Calculated properties

dissociative electron attachment to gas-phase CoO(OH)₂ yielding O⁻ and Co(OH)₂
functional: PBE0-D3(BJ)//ωB97X-D3(BJ)
remark: not checked against measurements
thermochemical threshold energy at 0 K: 0.91 eV

amorphous In-Ga-Zn oxide (In:Ga:Zn = 3:1:2), Zn atom (bonded to 4 O; 3.87 Å from the defect) at an O vacancy holding two H (charge +2; as one H on metal and a hydroxyl; the missing O was bonded to 2 In, 1 Ga and 1 Zn; nearest metals In at 2.0 Å, In at 2.2 Å, Ga at 2.2 Å, Zn at 2.9 Å and Ga at 3.4 Å)
functional: DFT-r2SCAN
remark: not checked against measurements; a learned potential made the glass; without the cell's charged background, about 0.2 eV higher per unit of positive charge; with the core hole its sign may differ
initial-state Zn 1s binding-energy shift (relative to its element's mean in the defect-free film): -0.21 eV
initial-state Zn 1s binding-energy shift (relative to the same atom without the defect): 0.28 eV

gas-phase EI fragmentation pathway ZnCl(OAc) + e⁻ → [ZnCl]⁺ + OAc + 2e⁻
functional: r²SCAN-D4//ωB97X-D3(BJ)
remark: not checked against measurements
thermochemical threshold energy at 0 K: 13.15 eV

short-circuited CoSi₂(001)/HfO₂(001)/CoSi₂(001) capacitor with a ferroelectric Pca2_1 film and Co-terminated electrodes, 8 cation layers, fluorite (C1) CoSi₂ pseudomorphic to the film, single ferroelectric domain, abrupt junctions, P relative to centrosymmetric cubic fluorite
functional: LDA on r²SCAN+rVV10 geometries
remark: not checked against measurements; the electrode is strained by up to 5.6%
out-of-plane electric field in the film (negative if it opposes the polarization): 6.4 MV/cm